[HSE06] FeNi4 [Immm], +3% biaxial strain in the (100) plane: net magnetization = 1.31 μ_B/atom [measured: unstrained Fe0.2Ni0.8 (alloy, Fm-3m): saturation moment per atom = 1.04 μB]
[optB88-vdW] VMoSe3Te [P3m1]: net magnetization = 0.15 μ_B/atom
[r2SCAN] VTlF3 [Pm-3m]: net magnetization = 0.00 μ_B/atom
[r2SCAN+rVV10] FePbF6 [R-3], on the lattice of FeSnF6: net magnetization = 0.51 μ_B/atom
[r2SCAN] NbNi [P4/mmm], on the lattice of VNi: net magnetization = 0.00 μ_B/atom
[optPBE-vdW] PrAuGe [P63mc]: net magnetization = 0.70 μ_B/atom
[r2SCAN] RuFeO3 [Amm2] (remark: not the ground state): net magnetization = 1.20 μ_B/atom
[r2SCAN] Sc3Zr2TiCo6 [Cmmm], +2.4% biaxial strain in the (001) plane (remark: doubtful): net magnetization = 0.29 μ_B/atom
[r2SCAN+SOC] MnTeF [P3m1], on the lattice of MnSeF: net magnetization = 1.47 μ_B/atom
[r2SCAN] MnGa2S4 [I-4]: net magnetization = 0.71 μ_B/atom
[PBEsol] MoMn2Al [Fm-3m]: net magnetization = 0.26 μ_B/atom
[HSE06] PdNiCl6 [R-3] (remark: not the ground state): net magnetization = 0.25 μ_B/atom
[HISS] Mo2AlSb3 [P-4m2]: net magnetization = 0.30 μ_B/atom
[TASK] PbMoF6 [R-3]: net magnetization = 0.25 μ_B/atom
[optB88-vdW] Sr2FeO2F2 [I4/mmm], -3.6% uniaxial strain along [110], other dimensions held: net magnetization = 0.45 μ_B/atom
[HSE06] AgNi2AlO4 [I-42m], +2.4% biaxial strain in the (110) plane: net magnetization = 0.50 μ_B/atom
[HSE06] MoN2F4 [P-1]: net magnetization = 0.29 μ_B/atom
[WC] CoNi2Ga [P4/mmm], -1% uniaxial strain along [001]: net magnetization = 0.48 μ_B/atom
[LDA] K2MnCl4Br2 [I4/mmm], +1.2% biaxial strain in the (001) plane: net magnetization = 0.33 μ_B/atom
[PBEsol] Nb10FeCo [I4/mmm]: net magnetization = 0.04 μ_B/atom
[r2SCAN] pyrochlore Lu2V2O7: net magnetization = 0.18 μ_B/atom [measured: saturation moment per atom = 0.169 μB (pyrochlore, 4.2 K)]
[HSE06] CrIr5 [Cmmm]: net magnetization = 0.19 μ_B/atom
[MS1] VSi2C3 [P3m1]: net magnetization = 0.17 μ_B/atom
[MGGAC] Mn2AsPSe8 [P-1]: net magnetization = 0.40 μ_B/atom
[HISS] Ca2Co3Au [R-3m], +2% biaxial strain in the (10-10) plane: net magnetization = 0.83 μ_B/atom
[LDA] VFe3 [Pm-3m] (remark: doubtful): net magnetization = 0.87 μ_B/atom
[AM05] CdHgMn2Te4 [P3m1], on the lattice of CdHgZn2Te4: net magnetization = 1.25 μ_B/atom
[LDA (VWN)] FePdRhGe [F-43m]: net magnetization = 0.78 μ_B/atom
[r2SCAN] AgAuNi10 [C2/m]: net magnetization = 0.60 μ_B/atom
[AM05] hcp Co [P63/mmc], +3% shear strain between [1-100] and [0001]: net magnetization = 1.61 μ_B/atom [measured: unstrained Co (P63/mmc): saturation moment per atom = 1.72 μB (extrapolated to 0 K)]
[PBEsol+SOC] CaMnC2O6 [R-3]: net magnetization = 0.50 μ_B/atom
[mBJ] LiCo2GaO4 [I-42m]: net magnetization = 0.00 μ_B/atom